Calculations on Mg1 Pt2 Sn1 Sr1 (I$\bar{4}$m2) with GAM yield an atomic volume of 23.7 A^3/atom.
With HSE06 hybrid DFT, we obtain for Ag1 In3 Rh2 (P4/mmm) a formation enthalpy of -0.42 eV/atom.
Calculations on Ag4Zn2InGa (Cmmm) with HSE06 hybrid DFT (remark: without LO-TO splitting) yield a highest optical phonon frequency at Γ of 163 cm^-1.
With rVV10, we obtain for As4 O1 S3 (P1) (+1.5% equibiaxial strain in (001)) an atomic volume of 23.2 A^3/atom.